Calculated properties

Calculations on hexagonal Sc₄Ti₃N₅ (space group P6₃/mmc) with r2SCAN meta-GGA yield a shear modulus G of 124 GPa and a modulus of elasticity in tension of 305 GPa. Calculations on cubic RuSi₆₄ (space group P-43m) with r2SCAN meta-GGA yield a shear modulus G of 66 GPa and a modulus of elasticity in tension of 162 GPa.